* gas-phase EI fragmentation pathway SeH(NH2) + e⁻ → [SeH]⁺ + NH2 + 2e⁻: PBE0-D3(BJ)//ωB97X-D3(BJ) (remark: not checked against measurements) 0 K thermochemical threshold energy 12.11 eV
* OH-terminated α-cristobalite SiO2(101) bearing 4.9 single Si–OH groups per square nanometer, N atom (in C9H22N3, which has no bond to the surface; bonded to H and 2 C; donating an H bond to O) of reacted N,N'-diisopropyl-N'',N''-dimethylguanidine (turned into C9H22N3 (with H from the slab, with no bond to the surface)), adsorbed at an areal density of 0.61/nm²: PBEsol ΔSCF on r2SCAN+rVV10 geometries (remark: not checked against measurements; other products may be lower) core-level N 1s binding-energy shift (relative to N bonded to H and 2 C in gaseous Hguan) 0.53 eV
* InGaZnO4 with an amorphous structure, In atom (neighbours O at 2.16, 2.17, 2.18, 2.19, 2.21 and 2.21 Å; nearest metal Ga at 2.96 Å; 3.85 Å from the defect) at interstitial H (charge 0; as H on metal; nearest metals Zn at 1.8 Å, Zn at 2.3 Å, In at 3.2 Å, Ga at 3.2 Å and In at 3.3 Å): LAK on r2SCAN geometries (remark: a learned potential made the glass; the structure isn't a minimum in HSE06; the isotropic part lacks core polarization; this form is never the stable one in HSE06) ¹¹⁵In Fermi contact hyperfine coupling -19.3 MHz, ¹¹⁵In A-tensor principal value (smallest by absolute value) -18.7 MHz, intermediate-magnitude principal value of the ¹¹⁵In hyperfine tensor -19.3 MHz, principal ¹¹⁵In hyperfine coupling constant of greatest magnitude -19.8 MHz
* Mo_4 on hydroxylated α-Al2O3(0001) (15.3 bridging OH nm⁻²), most stable cluster geometry obtained, surface reaction not included: HSE06+D3(BJ)//r2SCAN+rVV10 (remark: the same calculation in r2SCAN+rVV10 missed its lab check) energy released per atom on forming the adsorbed cluster from free gas-phase atoms (positive if exothermic) 2.37 eV, ΔE of fission into supported clusters of size 2 and 2 1.47 eV